First-principles data

Q: What does HSE06 on r2SCAN+rVV10 geometries give for monoclinic P21/c ZrO2 with 6.25% cation-site Ga doping and 1.56% of O sites vacant for charge compensation (Zr30Ga2O63 SQS supercell, one configuration, matched to the polar phase's (111) plane at +2% biaxial strain, own lowest-energy orientation) (remark: not checked against measurements)?
A: The highest filled level relative to the polar Pca21 film's (aligned at the anions) is -0.13 eV and the lowest empty level relative to the polar Pca21 film's (aligned at the anions) is 0.00 eV.

Q: What does hybrid DFT (HSE06) give for a complex of a Ta dopant on a Hf site and a vacancy on the O sublattice in ordered Hf0.5Zr0.5O2 (space group Pc) (chemically ordered alloy, most stable configuration at every charge state) (remark: not checked against measurements)?
A: The relaxation volume (charge 0) is -3.9 Å³.

Q: What does r2SCAN + Landauer transport give for the Si-decorated Σ13 [001](510) symmetrical tilt boundary in fcc aluminum (dopant on Al site, 2.46 dopant atoms/nm²) (remark: this method missed its lab check on pure metals' clean boundaries; may not be converged)?
A: The specific resistance added to the clean boundary's is -0.016 fΩ m², the specific resistance is 0.282 fΩ m², the mean electron reflection probability is 29.1 % and the Landauer conductance per area is 1.033 ×10¹⁵ S/m².

Q: What does LAK on r2SCAN geometries give for GaAs (F-43m) with Y on 6.25% of the Ga sites (1.4×10²¹ cm⁻³) (periodic array of neutral dopants, at the undoped r2SCAN lattice, no spin-orbit coupling) (remark: not checked against measurements)?
A: The number of free carriers per dopant in the host's bands is 0.00.

Q: What does rev-vdW-DF2 give for the surface reaction SiHCl3* → SiHCl2* + Cl* on silicon-terminated CoSi2(111) precovered with 0.7 iPr-dad/nm² (1.49 nm² cell, iPr-dad: 1,4-diisopropyl-1,4-diazabutadiene) (remark: this method missed its lab check on clean surfaces' barriers; the clean surface's cell may differ in width)?
A: The energy of the transition state less that on the clean surface, both relative to the gas is -0.47 eV.

Q: What does PBEsol on r2SCAN geometries give for the recoil ejection of Cl from the surface of bare amorphous InGaZnO4 plus 6.0 HCl/nm² (primary knock-on atom Cl, 0.59 Å deeper than the outermost atom, 1 Cl–Zn bond to the slab, directed along the normal toward vacuum, 1.16 nm² cell, 0 K) (remark: not checked against measurements; a learned potential made the glass)?
A: The frozen-atom removal energy (to take neutral Cl far away with every atom frozen) is 4.71 eV.

Task: estimate the r2SCAN with half a core hole result for an O atom (neighbours Ga at 1.86 Å (which has 4 O), In at 2.18 Å (6 O), In at 2.18 Å (6 O)) in In-Ga-Zn oxide (amorphous, 4:2:3 metal atomic ratio) (quenched sample no. 5, free of defects, convolved with a 1 eV broadening function, energies calibrated on the observed peak of ZnO) (remark: such values missed their lab check; a learned potential made the glass).
Answer: onset of the O K-edge absorption (where the cross-section reaches 0.25 Mb) 531.90 eV, centroid of the O K-edge absorption (over 528 to 548 eV) 538.45 eV, peak energy of the O K-edge absorption (1st of 3 peaks) 533.8 eV, peak energy of the O K-edge absorption (2nd of 3 peaks) 536.6 eV and peak energy of the O K-edge absorption (3rd of 3 peaks) 538.6 eV

Task: estimate the hybrid DFT (HSE06) result for Ar at an interstitial site in ordered Mg0.25Zn0.75Se (space group P-43m) (chemically ordered alloy).
Answer: distance from the Ar atom to its nearest neighbour, Mg (charge 0) 2.47 Å

Task: estimate the optB86b-vdW on r2SCAN geometries result for Na on Ti's site in Ti3SiC2 (space group P63/mmc) (the lowest of the inequivalent sites) (remark: not checked against measurements).
Answer: solution energy (against bulk Na and bulk Ti) 4.68 eV

Q: What does HSE06 ΔSCF on r2SCAN geometries give for a complex of an Y dopant on a La site and an O self-interstitial in hexagonal lanthana (space group P-3m1) (charge 0, on the O site with 6 La at 2.73 Å, atom: Y with 7 O at 2.21 to 3.06 Å, part of the defect) (remark: such values missed their lab check, which had only other elements)?
A: The core-level Y 3d binding-energy shift (relative to Y on La's site at charge 0) is -0.13 eV.

Task: estimate the DFT (r2SCAN) result for a Ga atom (bonded to 4 O; to 5 O without the defect; 3.45 Å from the defect) at an O vacancy with two H 4.0 and 5.8 Å away (charge +2; as one H on metal and a hydroxyl; the missing O was bonded to 3 Ga; the metals nearest to the vacant site are Ga at 2.1 Å, Ga at 2.2 Å, Ga at 2.6 Å, Ga at 2.8 Å and Ga at 3.0 Å) in amorphous In-Ga oxide (In:Ga = 1:5) (remark: such values missed their lab check; a learned potential made the glass; includes a lasting rearrangement of the glass).
Answer: quadrupole coupling C_Q of ⁷¹Ga -19.7 MHz and field-gradient asymmetry η 0.76

Q: What does G0W0@ωB97X-D3(BJ)//ωB97X-D3(BJ) give for gaseous AlMe(nBu) (name: butyl(methyl)aluminium) (remark: not checked against measurements)?
A: The binding energy of occupied level 7 (counted from the highest, with levels of like energy grouped) is 12.8 eV, the binding energy of occupied level 8 (counted from the highest, with levels of like energy grouped) is 13.2 eV, the binding energy of occupied level 9 (counted from the highest, with levels of like energy grouped) is 13.7 eV, the binding energy of occupied level 10 (counted from the highest, with levels of like energy grouped) is 14.6 eV, the binding energy of occupied level 11 (counted from the highest, with levels of like energy grouped) is 15.7 eV and the binding energy of occupied level 12 (counted from the highest, with levels of like energy grouped) is 16.0 eV.

Task: estimate the r2SCAN on rescaled PBEsol geometries result for an unsupported (111) film with a thickness of 1 nm, made of nickel (space group Fm-3m) (at 300 K, for charge transport in the [10-1] direction in a slab of 5 atomic planes) (remark: not checked against measurements).
Answer: ballistic conductance per width (Fermi level shifted by -0.2 eV) 18.5 G₀/nm, ballistic conductance per width (Fermi level shifted by -0.1 eV) 19.1 G₀/nm, ballistic conductance per width (Fermi level shifted by +0.1 eV) 19.7 G₀/nm and ballistic conductance per width (Fermi level shifted by +0.2 eV) 20.1 G₀/nm

Task: estimate the r2SCAN+rVV10 result for Ta(NMe2)5 adsorbed on a free monolayer of WS2 (intact molecule, surface coverage 0.72 nm^-2) (remark: not checked against measurements).
Answer: adsorption energy (negative if bound) -0.80 eV

Q: What does hybrid DFT (HSE06) give for a Hg dopant on a Si site in zinc blende Si0.5Ge0.5 (space group F-43m) (an ordered alloy, charge 0, spin 1, about C3v symmetry, nucleus: Ge with 3 Si at 2.36 to 2.39 Å and 1 Hg at 2.59 Å, with the most spin, mean of 3 alike) (remark: the ground state is unsure; the isotropic part lacks core polarization)?
A: The isotropic ⁷³Ge hyperfine coupling a is -12.8 MHz and the axial ⁷³Ge hyperfine coupling b (A∥ = a + 2b) is -6.55 MHz.

Q: What does LAK on r2SCAN geometries give for an O atom (neighbours Ga at 1.97 Å (which has 4 O), Zn at 1.97 Å (4 O), Zn at 2.10 Å (4 O), Zn at 2.11 Å (4 O); 3.89 Å from the defect) at an O vacancy (charge 0; the missing O was bonded to 3 Ga; nearest metals Ga at 1.6 Å, Ga at 1.7 Å, Zn at 3.4 Å, Zn at 3.4 Å and Ga at 3.5 Å) in amorphous Ga-Zn oxide (Ga:Zn = 2:1) (remark: such values missed their lab check; a learned potential made the glass; includes a lasting rearrangement of the glass; the sign means little, as η is near 1)?
A: The quadrupole coupling C_Q of ¹⁷O is 3.36 MHz and the field-gradient asymmetry η is 0.93.